Calculated properties

Within MACE-MPA-0 (machine-learned potential), SnSiGe2 in Cm is found to have an energy relative to the Cm ordering with 61% unlike pairs of 9.670 meV/atom.